Calculated properties

| Crystal | Symmetry | Case | Functional | Result |
|---|---|---|---|---|
| RuNi | R-3m | - | DFT (PBE) | DOS within ~0.2 eV of EF 1.406 states/eV per atom |
| hexagonal TaNb2N3 | P-6m2 | point defect Ru_Nb, substitution level 1/8 | DFT (PBE) | DOS within ~0.4 eV of EF 0.203 states/eV per atom |